GaKH₄P₄O₁₄ (P-1); r²SCAN+rVV10; shear elastic modulus: 27 GPa; modulus of elasticity: 68 GPa
TeBrCl (P2₁/c); r²SCAN+rVV10; shear elastic modulus: 9 GPa; modulus of elasticity: 21 GPa
IrZr₇O₁₆ (P1); r²SCAN; shear elastic modulus: 80 GPa; modulus of elasticity: 200 GPa
Co₄Ta₄Si₇ (I4/mmm); r²SCAN; shear elastic modulus: 142 GPa; modulus of elasticity: 354 GPa
Fe₅Ge (P-3m1); r²SCAN; shear elastic modulus: 46 GPa; modulus of elasticity: 125 GPa
PtScSr (P4/nmm); r²SCAN; shear elastic modulus: 13 GPa; modulus of elasticity: 36 GPa
zinc cyanamide (ZnCN₂) (I-42d); r²SCAN+rVV10; shear elastic modulus: 23 GPa; modulus of elasticity: 64 GPa
SrAg2In2 (Pnma); r²SCAN; shear elastic modulus: 17 GPa; modulus of elasticity: 47 GPa
MoMgBa₂O₆ (Fm-3m); r²SCAN; shear elastic modulus: 81.9 GPa; modulus of elasticity: 204 GPa
Ba₂F₅ (R-3m); r²SCAN+rVV10; shear elastic modulus: 29 GPa; modulus of elasticity: 76 GPa
Al₂Mg₃Se₆ (R3); r²SCAN+rVV10; shear elastic modulus: 17 GPa; modulus of elasticity: 45 GPa
Ga2Al2SiO8 (C2/m); r²SCAN; shear elastic modulus: 108 GPa; modulus of elasticity: 273 GPa